formula & symmetry & case & functional & remark & result & observed \\
\hline
Mg2Ni3As & P63/mmc & In-on-Mg substitution, on 1 of 12 sublattice sites & rev-vdW-DF2 & - & D(E) averaged from about 0.4 eV below to about 0.4 eV above E_F 0.523 states/eV per atom & - \\
tetragonal scheelite BiVO4 & - & Hf-on-vanadium substitution, on 1 of 4 sublattice sites & r2SCAN meta-GGA & - & ΔE_sub -0.65 eV & - \\
FeAl(001) surface & Imma & thickness t = 16.3 Å & r2SCAN+rVV10 & doubtful: the cells may differ in a second way, such as a distortion that only some of them made, so their differences needn't come from the stated change & D(E) averaged from about 0.2 eV below to about 0.2 eV above E_F 0.477 states/eV per atom & - \\
HfZr6N7 & C2/m & neutral N monovacancy (site 3 of 4), 28 atoms/cell & r2SCAN meta-GGA & - & average outward displacement of the defect's nearest neighbors 0.045 Å; largest atomic shift in the host crystal 0.058 Å & - \\
Mg3La3Au2In(10-10) surface & P-62m & thickness t = 19.6 Å & HSE06 hybrid DFT & - & calculated electronic band gap 0.00 eV & - \\
Ti2CF2 MXene & - & two-dimensional crystal, 3-layer & LDA (VWN) & - & D(E) averaged from about 0.2 eV below to about 0.2 eV above E_F 0.364 states/eV per atom & - \\
Li3AcP2 & P-3m1 & - & DFT (PBEsol) & - & bulk modulus K 57 GPa & - \\
TiNiSi4 & C2/m & neutral Ni vacancy, 36-atom cell & r2SCAN meta-GGA & - & average outward displacement of the defect's nearest neighbors -0.070 Å; largest atomic shift in the host crystal 0.323 Å & - \\
Mg4Ag8Ga4OF27 & Pm & - & SCAN+rVV10 & - & maximum atom-resolved spin moment 0.335 μ_B & - \\
Al2SSe2(110) surface & Imm2 & thickness t = 10.8 Å & DFT (PBEsol) & - & CBM depth below vacuum 4.23 eV & - \\
PuRh3 & Pm-3m & - & rev-vdW-DF2 & doubtful: it includes the strain energy of another functional's geometry & E_f -0.25 eV per atom & formation enthalpy = -198 kJ/mol (298 K, Knudsen effusion mass spectrometry) \\
VRh2Ga & P4/mmm & Cu-on-Rh substitution, on 1 of 16 sublattice sites & rev-vdW-DF2 & doubtful: it includes the strain energy of another functional's geometry & ΔE_sub 1.05 eV & - \\
CsInBr3 & P-1 & (010) surface, 7.5 Å film & MS1 & - & valence band maximum below the vacuum level 5.80 eV & - \\
IrAu5 & P-1 & - & DFT-LDA & - & magnetic moment per atom 0.00 Bohr magnetons per atom & - \\
ordered ZrW0.5Mo1.5 & R-3m & - & TM & - & D(E) averaged from about 0.4 eV below to about 0.4 eV above E_F 0.576 states/eV per atom & - \\
CaZnCdTeO6 & R3 & - & DFT (PBEsol) & - & elastic stiffness coefficient c33 172.9 GPa; elastic stiffness coefficient c44 55.91 GPa; maximum zone-centre phonon frequency ω_max of the modelled cell 700.5 cm-1; formation energy referenced to the R3 phases of CaZn2TeO6 and CaCd2TeO6 30.54 meV atom⁻¹; Voigt-Reuss-Hill Poisson ratio ν_VRH 0.321; longitudinal sound speed in the polycrystalline material 5.940 km/s & - \\
NbSiBi & P4/nmm & - & DFT (PBEsol) & - & average volume per atom 19.1 Å³/atom & - \\
Mn2B(101) surface & I4/mcm & thickness t = 6.3 Å & DFT (PBEsol) & doubtful & WF 4.66 eV & - \\
Nb2O5 & C2/m & - & DFT-LDA & - & calculated electronic band gap 2.40 eV & Nb2O5 (phase not stated): band gap = 3.4 eV (approximate) \\
Ag2GeS3(010) surface & Cc & thickness t = 18.1 Å & r2SCAN+D3(BJ)-ATM & - & CBM depth below vacuum 4.70 eV & - \\
ZrIr2Si & Cmcm & (001) surface, 6.9 Å film & r2SCAN meta-GGA & - & WF 4.57 eV & - \\
MnFe2PdNi2 & - & slab cut parallel to the (110) plane, slab thickness of about 7 Å, indexed in the ordered cell, Mn atoms nearest the surface replaced with Pt & HSE06 hybrid DFT & - & D(E) averaged from about 0.2 eV below to about 0.2 eV above E_F 0.291 states/eV per atom; spin polarisation in the vicinity of the Fermi level -36.04 %; maximum atom-resolved spin moment 3.968 μ_B & - \\
BaCa2LaCu & P4/mmm & neutral Ba vacancy, 30-atom cell & HISS & - & D(E) averaged from about 0.4 eV below to about 0.4 eV above E_F 0.852 states/eV per atom & - \\
SrAl2Ge2O8 & P-3 & Ga-on-Ge substitution, doped with 12.5% gallium & HSE06 hybrid DFT & - & calculated largest gap near E_F 3.300 eV; calculated electronic gap between occupied and empty levels 2.449 eV; net magnetic moment of the simulation cell (spin only) 1 μ_B; maximum atom-resolved spin moment 0.701 μ_B & - \\